compound, space group, system, method, result
YSc₃Al₄N₈, "Cm, monoclinic", -, HSE06, enthalpy of formation -1.51 eV/atom
Cu₇Al₃, "C2/m, monoclinic", -, PBEsol, minimum distance between any two atoms 2.503 Å
V₃SnO₈, "P2, monoclinic", "neutral O vacancy (site 3 of 4), 24-atom cell", BLYP, density of states within about 0.4 eV of the Fermi energy 0.425 states/eV per atom; spin polarization ratio near the Fermi energy 94.60 %; total spin moment per cell 8 Bohr magnetons; maximum site-projected spin moment 1.797 Bohr magnetons
HfCoPt₂ (100) surface, "I4/mmm, tetragonal", 7.8 Å film, r2SCAN, density of states within about 0.2 eV of the Fermi energy 0.651 states/eV per atom; spin polarization ratio near the Fermi energy -18.32 %; maximum site-projected spin moment 2.054 Bohr magnetons